DFT results

[r2SCAN+rVV10] Ga3CrTe6 (space group C2/m) (remark: the magnetic order is undecided): net magnetic moment μ = 0.30 μB per atom
[r2SCAN, by a search for non-collinear orders] Fe6Ta4O19 (space group P-31m, trigonal): net magnetic moment (non-collinear calculation) = 0.00 μB per formula unit
[r2SCAN] Cs4SnGe8 (space group I4mm): computed electronic band gap = 1.99 eV
[HSEsol] Na4Li2Cu4SiTe7 (space group C222_1, orthorhombic): density ρ = 5.00 g/cm³, energy above the lowest-energy combination of other phases = 51 meV/atom
[r2SCAN+rVV10] silicon nitride imide (space group P6_3/m, hexagonal): net magnetic moment μ = 0.00 μB per atom
[rev-vdW-DF2] SiTe2 (space group Ibam): ΔEf = 0.03 eV atom⁻¹
[r2SCAN+U] titanium(III) oxide (space group Cc, monoclinic): energy above the lowest-energy combination of other phases = 65 meV/atom
[r2SCAN] WReC2(10-11) surface (space group P6_3/mmc, hexagonal): work function = 4.67 eV
[r2SCAN] Sm2MgS4 (space group Fd-3m, cubic): density ρ = 4.14 g/cm³, energy above the lowest-energy combination of other phases = 60 meV/atom
[r2SCAN+rVV10] Cu3Ga5P2Se6 (space group I-43m, cubic): net magnetic moment μ = 0.00 μB per atom
[r2SCAN] GaAl2BN4 (space group P2_1, monoclinic): computed electronic band gap = 2.24 eV
[r2SCAN] ordered Zr0.25Ti0.75Mn2 (space group P3m1, trigonal): compression modulus = 84 GPa
[PBEsol] LaCrCoSi2(102) surface (space group P4/nmm, tetragonal): surface energy = 1.71 J/m^2
[r2SCAN+rVV10] AuNbSe4 (space group P2/m): net magnetic moment μ = 0.00 μB per atom
[HSE06] Be4P2S (space group P4_2/nmc, tetragonal): computed electronic band gap = 1.46 eV
[r2SCAN+rVV10] La2Co2S5 (space group Pbam): density ρ = 4.89 g/cm³, energy above the lowest-energy combination of other phases = 76 meV/atom, atomisation energy per atom = 5.31 eV atom⁻¹